{"formula": "BaMgCu2", "sg": "P63/mmc", "case": "(11-20) surface plane, 9.0 Å thick layer", "xc": "r2SCAN+rVV10+SOC", "remark": "doubtful: it includes the strain energy of another functional's geometry", "γ_surf [J m-2]": 0.80}